Calculated properties

Compound; Space group; System; Functional; Result
Pt5Ta; C2/m, No. 12; -; MACE-MPA-0 (machine-learned potential); volume 15.8 Å³ per atom
ZnInF5; C2/c; -; PBEsol; "hole mass (harmonic mean over directions) 1.937 m_e; shear modulus (Hill average) 32.35 GPa; Young's modulus (Hill average) 87.13 GPa; Poisson's ratio (Hill average) 0.347; longitudinal speed of sound in a polycrystal 5.351 km/s; transverse speed of sound in a polycrystal 2.592 km/s"
GaIn2Na3O6; P-31m, No. 162; +2% strain applied along the [0001] axis; r2SCAN; "lattice constant a 5.401 Å; lattice constant c 5.770 Å; density 5.289 g/cm³; mean distance to the nearest neighbour 2.186 Å; shortest distance from In to its first shell of neighbours 2.192 Å; longest distance from In to its first shell of neighbours 2.192 Å"
AgCuPS4; I-4, No. 82; -; PBEsol; computed band gap 0.00 eV